Simulation summary

With PBEsol on HSE06 geometries, we obtain for the (Au(Si)–C(Si)) defect complex in silicon (charge -1, spin 1, about C3v symmetry, nucleus: Si with 4 Si at 2.36 Å, 7.69 Å from the atom with the most spin, mean of 6 alike) a net spin on the atom (in its Voronoi cell) of 0.016 electrons.
Calculations on the (N(C)–H(i)) defect complex in 4H-silicon carbide (4H polytype, charge +1, spin 1/2, on the quasi-cubic site of C, about Cs symmetry, nucleus: Si with 4 C at 1.88 to 1.90 Å, 3.94 Å from the atom with the most spin, mean of 2 alike) with DD-PBE0 on HSE06 geometries (remark: this charge is never the stable one) yield a net spin on the atom (in its Voronoi cell) of 0.021 electrons.
With HSE06 hybrid DFT, we obtain for the (As(Si)–F(i)) defect complex in alpha-quartz silica (charge +1, spin 1/2, about C1 symmetry, nucleus: F with 1 O at 1.93 Å, part of the defect and with the most spin) a net spin on the atom (in its Voronoi cell) of 0.535 electrons, a net s spin on the atom (in its PAW sphere) of 0.008 electrons and a net p spin on the atom (in its PAW sphere) of 0.505 electrons.
With PBEsol on HSE06 geometries, we obtain for the point defect N(O) in hafnium oxide (Pca21) (charge +2, spin 1/2, on the O site with 3 Hf at a mean 2.10 Å, about C1 symmetry, nucleus: Hf with 6 O at 2.05 to 2.20 Å and 1 N at 2.20 Å, 2.2 Å from the atom with the most spin) (remark: the electron may be partly the host's own) a net spin on the atom (in its Voronoi cell) of -0.006 electrons.